amorphous InGaZnO4 (cooled at 270 K/ps), O atom (bonded to 3 Ga at 1.86 to 1.97 Å), defect-free, quenched sample 4 by r²SCAN with semicore states (remark: such values missed their lab check; a learned potential made the glass) => quadrupole coupling C_Q of ¹⁷O 6.26 MHz